bare (110) face of GaAs, Ti atom (bonded to 4 N, and to As of the surface) of intact adsorbed Ti(NMe2)4, at a coverage of 0.74/nm²
functional: r²SCAN ΔSCF on r²SCAN+rVV10 geometries
remark: its lab check passed, but had no case like this; its calibration, in a metal, may not carry over; less sure, as electrons probably drifted into a level that the hole pulls down; less sure for a transition metal in a compound
BE(Ti 2p3/2) relative to E_vac of the surface prior to adsorption (single-line experimental calibration): 461.12 eV

adsorbate-free Ta (110) facet, Ti atom (in C6H18N3Ti; bonded to 3 N, and to Ta of the surface) of the adsorbed product of the step Ti(NMe2)4 → Ti(NMe2)3* + NMe2*, at a coverage of 0.81/nm²
functional: r²SCAN ΔSCF on r²SCAN+rVV10 geometries
remark: its lab check passed, but had no case like this; its calibration, in a metal, may not carry over; the product may have lower forms; less sure for a transition metal in a compound
Ti 2p3/2 core-level binding energy relative to E_F (calibrated against one experimental peak): 454.40 eV

Ge(100)-p(2×2) (clean, buckled dimers), Ti atom (in C6H18N3Ti; bonded to 3 N, and to Ge of the surface) of the adsorbed product of the step Ti(NMe2)4 → Ti(NMe2)3* + NMe2*, at a coverage of 0.78/nm²
functional: r²SCAN ΔSCF on r²SCAN+rVV10 geometries
remark: its lab check passed, but had no case like this; its calibration, in a metal, may not carry over; the product may have lower forms; less sure, as electrons probably drifted into a level that the hole pulls down; less sure for a transition metal in a compound
BE(Ti 2p3/2) relative to E_vac of the surface prior to adsorption (single-line experimental calibration): 460.43 eV

clean (101) face of TiO2 in the anatase structure, surface Ti atom (bonded to 5 O, and to Br of the adsorbate; 0.8 Å below the adsorbate-free surface's top heavy atom) beside intact adsorbed HBr, at a coverage of 0.86/nm²
functional: HSE06 ΔSCF on r²SCAN+rVV10 geometries
remark: its lab check passed, but had no case like this; its calibration, in a metal, may not carry over; at best metastable, as a reacted form is lower; less sure for a transition metal in a compound
BE(Ti 2p3/2) relative to E_vac of the surface prior to adsorption (single-line experimental calibration): 463.56 eV